DFT results

Task: estimate the PET-OMat-S (machine-learned potential) result for Ni incorporated on the Zn sublattice in kesterite-type ZnCu2GeTe4 (substituted fraction x = 1/4).
Answer: substitution energy 0.72 eV